According to PBEsol on HSE06 geometries, the Si-Ti pair (Si_Ga–Ti_Ga) in monoclinic gallia (net charge +1, spin state S = 1/2, lattice sites: Ga (4 × O, d_avg = 1.84 Å) and Ga (6 × O, d_avg = 2.00 Å), symmetry ~Cs) has a spin population summed over all Ga atoms of 0.14 electrons, a spin population summed over all O atoms of 0.20 electrons, a spin population summed over all Si atoms of 0.00 electrons and a spin population summed over all Ti atoms of 0.65 electrons. According to DFT-HSE06, the Mg-Mn pair (Mg_Ga–Mn_Ga) in GaN (gallium(III) nitride) (charge state -1, S = 2, approximately Cs symmetry) has a spin population summed over all Ga atoms of 0.10 electrons, a spin population summed over all Mg atoms of 0.00 electrons, a spin population summed over all Mn atoms of 3.82 electrons and a spin population summed over all N atoms of 0.08 electrons.